Ca6Sn2O (#225), 119Sn Mössbauer spectrum by r²SCAN -> isomer shift against CaSnO3 or SnO2 (Sn) 1.70 mm/s, quadrupole splitting (Sn) 0.00 mm/s
LaZnSnH (P4/nmm), 119Sn Mössbauer spectrum by r²SCAN -> isomer shift against CaSnO3 or SnO2 (Sn) 1.86 mm/s, quadrupole splitting (Sn) -0.36 mm/s, field gradient Vzz (Sn) 4.35 ×10²¹ V/m², field gradient's asymmetry (Sn) 0.00
PtSnSb (#14), 119Sn Mössbauer spectrum by r²SCAN -> isomer shift against CaSnO3 or SnO2 (Sn) 2.08 mm/s, quadrupole splitting (Sn) 1.12 mm/s, field gradient Vzz (Sn) -13.5 ×10²¹ V/m², field gradient's asymmetry (Sn) 0.12
CaNi4Sn12 (#204), 119Sn Mössbauer spectrum by r²SCAN -> isomer shift against CaSnO3 or SnO2 (Sn) 2.25 mm/s, quadrupole splitting (Sn) 1.23 mm/s, field gradient Vzz (Sn) -14.0 ×10²¹ V/m², field gradient's asymmetry (Sn) 0.62
MgPt7Sn2P2 (#139), 119Sn Mössbauer spectrum by r²SCAN -> isomer shift against CaSnO3 or SnO2 (Sn) 2.08 mm/s, quadrupole splitting (Sn) 0.12 mm/s, field gradient Vzz (Sn) -1.40 ×10²¹ V/m², field gradient's asymmetry (Sn) 0.00
Pd6SnTe (#123), 119Sn Mössbauer spectrum by r²SCAN -> isomer shift against CaSnO3 or SnO2 (Sn) 1.64 mm/s, quadrupole splitting (Sn) 0.20 mm/s, field gradient Vzz (Sn) -2.43 ×10²¹ V/m², field gradient's asymmetry (Sn) 0.00
SnBi (C2/m), 119Sn Mössbauer spectrum by r2SCAN+rVV10 -> isomer shift against CaSnO3 or SnO2 (Sn) 2.63 mm/s, quadrupole splitting (Sn) -0.19 mm/s, field gradient Vzz (Sn) 2.22 ×10²¹ V/m², field gradient's asymmetry (Sn) 0.56
Cs2SnIBr3 (#107), 119Sn Mössbauer spectrum by r2SCAN+rVV10 -> isomer shift against CaSnO3 or SnO2 (Sn) 4.04 mm/s, quadrupole splitting (Sn) 0.07 mm/s, field gradient Vzz (Sn) -0.82 ×10²¹ V/m², field gradient's asymmetry (Sn) 0.00
Ti4ZnSn (#12), 119Sn Mössbauer spectrum by r²SCAN -> isomer shift against CaSnO3 or SnO2 (Sn) 1.65 mm/s, quadrupole splitting (Sn) 0.35 mm/s, field gradient Vzz (Sn) -4.11 ×10²¹ V/m², field gradient's asymmetry (Sn) 0.46
MnPt5Sn (#123), 119Sn Mössbauer spectrum by r²SCAN -> isomer shift against CaSnO3 or SnO2 (Sn) 1.40 mm/s, quadrupole splitting (Sn) 0.59 mm/s, field gradient Vzz (Sn) -7.17 ×10²¹ V/m², field gradient's asymmetry (Sn) 0.00
LaRuSn (#62), 119Sn Mössbauer spectrum by r²SCAN -> isomer shift against CaSnO3 or SnO2 (Sn) 1.83 mm/s, quadrupole splitting (Sn) 0.84 mm/s, field gradient Vzz (Sn) -9.24 ×10²¹ V/m², field gradient's asymmetry (Sn) 0.78
LaPd4CuSn2 (#166), 119Sn Mössbauer spectrum by r²SCAN -> isomer shift against CaSnO3 or SnO2 (Sn) 1.60 mm/s, quadrupole splitting (Sn) -0.47 mm/s, field gradient Vzz (Sn) 5.65 ×10²¹ V/m², field gradient's asymmetry (Sn) 0.00
CsKSn2O3 (#166), 119Sn Mössbauer spectrum by r2SCAN+rVV10 -> isomer shift against CaSnO3 or SnO2 (Sn) 2.11 mm/s, quadrupole splitting (Sn) 1.81 mm/s, field gradient Vzz (Sn) -21.8 ×10²¹ V/m², field gradient's asymmetry (Sn) 0.00
InGa6Sn2 (C2/m), 119Sn Mössbauer spectrum by r²SCAN -> isomer shift against CaSnO3 or SnO2 (Sn) 2.43 mm/s, quadrupole splitting (Sn) -1.12 mm/s, field gradient Vzz (Sn) 12.9 ×10²¹ V/m², field gradient's asymmetry (Sn) 0.49
Li2AgSn (F-43m), 119Sn Mössbauer spectrum by r²SCAN -> isomer shift against CaSnO3 or SnO2 (Sn) 1.84 mm/s, quadrupole splitting (Sn) 0.00 mm/s
HgSn2I4 (#166), 119Sn Mössbauer spectrum by r2SCAN+rVV10 -> isomer shift against CaSnO3 or SnO2 (Sn) 4.04 mm/s, quadrupole splitting (Sn) -0.05 mm/s, field gradient Vzz (Sn) 0.63 ×10²¹ V/m², field gradient's asymmetry (Sn) 0.00
CoPt9Sn2 (#123), 119Sn Mössbauer spectrum by r²SCAN -> isomer shift against CaSnO3 or SnO2 (Sn) 1.43 mm/s, quadrupole splitting (Sn) -0.10 mm/s, field gradient Vzz (Sn) 1.21 ×10²¹ V/m², field gradient's asymmetry (Sn) 0.00
LaAuSn (#186), 119Sn Mössbauer spectrum by r²SCAN -> isomer shift against CaSnO3 or SnO2 (Sn) 1.84 mm/s, quadrupole splitting (Sn) -0.19 mm/s, field gradient Vzz (Sn) 2.30 ×10²¹ V/m², field gradient's asymmetry (Sn) 0.00
Ga2Al2Sn (#139), 119Sn Mössbauer spectrum by r²SCAN -> isomer shift against CaSnO3 or SnO2 (Sn) 3.20 mm/s, quadrupole splitting (Sn) 0.69 mm/s, field gradient Vzz (Sn) -8.30 ×10²¹ V/m², field gradient's asymmetry (Sn) 0.00
Fe2Sn (Pnma), 119Sn Mössbauer spectrum by r²SCAN -> isomer shift against CaSnO3 or SnO2 (Sn) 1.63 mm/s, quadrupole splitting (Sn) -0.76 mm/s, field gradient Vzz (Sn) 8.97 ×10²¹ V/m², field gradient's asymmetry (Sn) 0.37
V2AuSn (#139), 119Sn Mössbauer spectrum by r²SCAN -> isomer shift against CaSnO3 or SnO2 (Sn) 1.51 mm/s, quadrupole splitting (Sn) 1.14 mm/s, field gradient Vzz (Sn) -13.7 ×10²¹ V/m², field gradient's asymmetry (Sn) 0.00
NbVSn (#107), 119Sn Mössbauer spectrum by r²SCAN -> isomer shift against CaSnO3 or SnO2 (Sn) 1.58 mm/s, quadrupole splitting (Sn) 0.88 mm/s, field gradient Vzz (Sn) -10.6 ×10²¹ V/m², field gradient's asymmetry (Sn) 0.00
LaAgSnTe3 (#63), 119Sn Mössbauer spectrum by r2SCAN+rVV10 -> isomer shift against CaSnO3 or SnO2 (Sn) 3.75 mm/s, quadrupole splitting (Sn) 0.37 mm/s, field gradient Vzz (Sn) -4.40 ×10²¹ V/m², field gradient's asymmetry (Sn) 0.28
LaScSn (#129), 119Sn Mössbauer spectrum by r²SCAN -> isomer shift against CaSnO3 or SnO2 (Sn) 1.76 mm/s, quadrupole splitting (Sn) -0.12 mm/s, field gradient Vzz (Sn) 1.39 ×10²¹ V/m², field gradient's asymmetry (Sn) 0.00